At the r2SCAN+rVV10 level, V_S^{×} in LaSrAsS (No. 160) shows a M_tot(with vacancy) − M_tot(pristine) of 1.01 μ_B.

At the HSE06 level, V_O^{×} in sapphire (Al2O3) shows a M_tot(with vacancy) − M_tot(pristine) of 0.00 μ_B.

According to r²SCAN, V_O^{×} in Ir3Rb2O8 (No. 12) has a M_tot(with vacancy) − M_tot(pristine) of 0.00 μ_B.

At the r²SCAN level, V_Ga^{×} in AlGaLi2O4 (No. 166) shows a M_tot(with vacancy) − M_tot(pristine) of 3 μ_B.

At the r²SCAN level, V_O^{×} in Ta2MnLiO6 (No. 146) shows a M_tot(with vacancy) − M_tot(pristine) of 3.94 μ_B.

According to r²SCAN, V_Fe^{×} in Pt2FeCr (No. 139) has a M_tot(with vacancy) − M_tot(pristine) of -3.34 μ_B.

According to r²SCAN, V_Te^{×} in Ga11K31Te12 (No. 143) has a M_tot(with vacancy) − M_tot(pristine) of 0.01 μ_B.

At the r²SCAN level, a neutral Cu vacancy in Cu2B2O3I2 (C2) shows a M_tot(with vacancy) − M_tot(pristine) of 0.00 μ_B.

At the r²SCAN level, a neutral O vacancy in CaTiO3 (R-3) shows a M_tot(with vacancy) − M_tot(pristine) of 0.00 μ_B.

At the r²SCAN level, V_Zr^{×} in Bi6Co5Zr6 (No. 115) shows a M_tot(with vacancy) − M_tot(pristine) of 0.00 μ_B.

According to r²SCAN, V_In^{×} in In4Rh5Sc (No. 12) has a M_tot(with vacancy) − M_tot(pristine) of 0.00 μ_B.

At the r²SCAN level, V_N^{×} in W3Ti2N5 (No. 38) shows a M_tot(with vacancy) − M_tot(pristine) of 0.00 μ_B.

At the r2SCAN+rVV10 level, V_In^{×} in In4HgMgSe8 (No. 6) shows a M_tot(with vacancy) − M_tot(pristine) of 0.00 μ_B.

At the r2SCAN+rVV10 level, a neutral O vacancy in CaLaMgFeO6 (Pc) shows a M_tot(with vacancy) − M_tot(pristine) of 1.95 μ_B.

At the r2SCANh level, V_Se^{×} in Mo6LiK3Se8 (No. 2) shows a M_tot(with vacancy) − M_tot(pristine) of 0.00 μ_B.

According to r2SCAN+U, V_O^{×} in NbNiBa2O6 (No. 186) has a M_tot(with vacancy) − M_tot(pristine) of 0.00 μ_B.

At the r2SCAN+rVV10 level, V_S^{×} in LaCa4Sr8Ba4AsS16 (No. 87) shows a M_tot(with vacancy) − M_tot(pristine) of 0.00 μ_B.

According to r2SCAN+rVV10, a neutral S vacancy in CuScS2 (P-3m1) has a M_tot(with vacancy) − M_tot(pristine) of 0.00 μ_B.

At the r²SCAN level, V_Cu^{×} in ZnCu2SiS4 (No. 31) shows a M_tot(with vacancy) − M_tot(pristine) of 0.00 μ_B.

At the r2SCAN+rVV10 level, a neutral Cu vacancy in AgCuWTe4 (I222) shows a M_tot(with vacancy) − M_tot(pristine) of 0.00 μ_B.

According to r²SCAN, V_O^{×} in ZrTeO5 (No. 15) has a M_tot(with vacancy) − M_tot(pristine) of 0.00 μ_B.

At the r²SCAN level, V_Ca^{×} in Zn2PtCa2As3 (No. 194) shows a M_tot(with vacancy) − M_tot(pristine) of 0.00 μ_B.

According to r2SCAN+rVV10, V_Bi^{×} in galenobismutite (Bi2PbS4) has a M_tot(with vacancy) − M_tot(pristine) of 1 μ_B.

According to r2SCAN+U, V_Ni^{×} in NiAs2O4 (No. 135) has a M_tot(with vacancy) − M_tot(pristine) of 2.33 μ_B.

At the r²SCAN level, V_Ca^{×} in HgRh2Ca2 (No. 71) shows a M_tot(with vacancy) − M_tot(pristine) of -2.46 μ_B.

At the PBEsol level, a neutral Ca vacancy in CaRh2Zn3 (P6/mmm) shows a M_tot(with vacancy) − M_tot(pristine) of 0.00 μ_B.

According to r2SCAN+rVV10, V_O^{×} in AuBa2O3 (No. 71) has a M_tot(with vacancy) − M_tot(pristine) of 0.00 μ_B.

At the r²SCAN level, V_O^{×} in baddeleyite (ZrO2) shows a M_tot(with vacancy) − M_tot(pristine) of 0.00 μ_B.

According to r²SCAN, V_O^{×} in TiBe4PbO7 (No. 186) has a M_tot(with vacancy) − M_tot(pristine) of 0.00 μ_B.

At the r²SCAN level, V_Te^{×} in Mo3K2Te4 (No. 221) shows a M_tot(with vacancy) − M_tot(pristine) of 0.00 μ_B.

At the r²SCAN level, V_Na^{×} in Mg2Ag2SrLi4Na3Te8 (No. 6) shows a M_tot(with vacancy) − M_tot(pristine) of 0.00 μ_B.

At the HSE06+D3 level, a neutral Te vacancy in YAlTe3 (Cmc21) shows a M_tot(with vacancy) − M_tot(pristine) of 0.00 μ_B.